Computed values

Zn2HgPI3 in Pm (on the lattice of Zn2HgAsI3) was studied in DFT (PBEsol) (remark: without LO-TO splitting), where its highest-frequency Γ mode without LO–TO splitting equals 368 1/cm.

Within hybrid DFT (HSE06), Al5Sb3As2 in Cm (+0.75% biaxial strain in the (001) plane) (remark: without LO-TO splitting) is found to have a highest-frequency Γ mode without LO–TO splitting of 347 1/cm.

Within PET-OMAD-S (machine-learned potential), BiGaF6 in R-3, #148 (remark: without LO-TO splitting) is found to have a highest-frequency Γ mode without LO–TO splitting of 575 1/cm.

In2Ga2PSb3 in P3m1, #156 (constrained to the In2Ga2AsSb3 lattice) was studied in DFT (r2SCAN) (remark: without LO-TO splitting), where its highest-frequency Γ mode without LO–TO splitting equals 303 1/cm.

Within DFT (r2SCAN), ReRh2 in Cmcm (+1% biaxial strain in the (010) plane) (remark: without LO-TO splitting) is found to have a highest-frequency Γ mode without LO–TO splitting of 245 1/cm.

Within hybrid DFT (HSE06), Ag2BiGaSe4 in I-4 (remark: without LO-TO splitting) is found to have a highest-frequency Γ mode without LO–TO splitting of 224 1/cm.

CoPdAgIn in Pmmm, #47 was studied in DFT (r2SCAN) (remark: without LO-TO splitting), where its highest-frequency Γ mode without LO–TO splitting equals 196 1/cm.

Within DFT (PBEsol), La2AgCuSi2 in P-6m2 (remark: without LO-TO splitting) is found to have a highest-frequency Γ mode without LO–TO splitting of 301 1/cm.

ScZn5 in F-43m, #216 (constrained to the ScCu5 lattice) was studied in DFT (PBEsol) (remark: without LO-TO splitting), where its highest-frequency Γ mode without LO–TO splitting equals 397 1/cm.

Within DFT (PBEsol), Ba4Se3Te in Pmmm, #47 (remark: without LO-TO splitting) is found to have a highest-frequency Γ mode without LO–TO splitting of 134 1/cm.

Within optPBE-vdW, AlP3 in R-3m, #166 (remark: without LO-TO splitting) is found to have a highest-frequency Γ mode without LO–TO splitting of 407 1/cm.

Ni2PdS4 in Cmmm, #65 was studied in hybrid DFT (HSE06) (remark: without LO-TO splitting), where its highest-frequency Γ mode without LO–TO splitting equals 359 1/cm.